1. ZnIrMg4 [I4/m], silver atom occupying an iridium lattice site (Ag_Ir), 1-in-10 replacement: r²SCAN density of states within about 0.4 eV of the Fermi level 0.394 states/eV per atom
2. Zr2PdAl3 [P63/mmc], (10-10) surface, 13.9 Å film: GAM density of states within about 0.2 eV of the Fermi level 0.942 states/eV per atom
3. Y2PtTe, (11-20) film, about 10 Å thick (on the ordered crystal's own axes), with Sn for the outermost Pt: HSE06 calculated band gap 0.0 eV
4. InAlB8P6Sb4 [Pm]: r²SCAN+rVV10 onset of strong absorption (10 per μm) 2.735 eV, reflectance at 589 nm 32.18 %, refractive index at 589 nm 3.618, extinction coefficient at 589 nm 0.107, refractive index at 193 nm 1.785, extinction coefficient at 193 nm 2.976